First-principles data

TaRh2Ru (P4/mmm) | r²SCAN | resistivity–mean free path product in the basal plane: 8.006 10⁻¹⁶ Ω m² | ρλ figure of merit for c-axis transport: 6.651 10⁻¹⁶ Ω m²